| Compound | Space group | Method | Calculated bandgap [eV] |
|---|---|---|---|
| NaCaAlIrO6 | P4/n, #85 | r²SCANh | 0.92 |
| Rb4K2Zr2Se2BrClF8 | P4mm, #99 | HSE06 | 4.71 |
| InCrS2 | P63/mmc | r2SCAN | 0.00 |
| CdGa2O2 | C2/m, #12 | r2SCAN | 0.00 |
| BaInGaO4 | I-4, #82 | r²SCANh | 3.70 |
| BiAl3O6 | R-3, #148 | HSE06 | 4.22 |
| pyrochlore Gd2Ru2O7 | - | r2SCAN | 0.13 |
| Cu2TaO3 | P2/c | r2SCAN | 0.00 |
| CuZnGaS3 | C2221, #20 | HSE06 | 2.38 |
| Cs4Fe2Mo2O11 | P21/m, #11 | HSE06 | 4.19 |
| Ir(NO2)3 | R3 | HSE06 | 4.29 |
| Mn4Ni3CuAs4 | P-43m, #215 | r2SCAN | 0.00 |